First-principles data

| formula | space group | system | functional | work function φ [eV] |
|---|---|---|---|---|
| VMo | Pm-3m | (111) surface | r2SCAN | 4.09 |